First-principles data

1. an O vacancy near the interface of GeO2 on Ge(001), 2.1 Å into the amorphous GeO2 from interface 1, total charge 0, reaction: Ge-Ge + HF → Ge-F + H-Ge: DFT-r2SCAN (remark: one path at one site in one model; not checked against measurements) energy of the transition state relative to the neutral site alone and HF in the gas 1.76 eV, energy of the final state relative to the neutral site alone and HF in the gas 0.17 eV